Simulation summary

Ge6S2SeTe3 (space group C2/m) by PET-OMat-S (machine-learned potential) → lowest zone-centre optic mode frequency (negative when imaginary) -114.2 cm^-1
Ba2Co3O5 (space group Immm) by AM05 → calculated bandgap energy 0.00 eV
InSbF6 (space group R-3) by DSH → calculated lowest direct band-gap energy E_dir 6.551 eV
NbW4 (space group I4/m) by PET-OMat-S (machine-learned potential) (remark: without LO-TO splitting) → ω_max(Γ) 251 cm^-1